Computed values

Task: estimate the LAK on r2SCAN geometries result for a Ga atom (bonded to 4 O; 2.34 Å from the defect) at interstitial H (charge +1; as a hydroxyl; nearest metals Ga at 2.3 Å, Ga at 2.5 Å, In at 3.2 Å, Ga at 3.4 Å and In at 3.5 Å) in amorphous InGaZnO4 quenched at 270 K/ps (remark: such values missed their lab check; a learned potential made the glass; includes a lasting rearrangement of the glass).
Answer: C_Q(⁷¹Ga) 16.2 MHz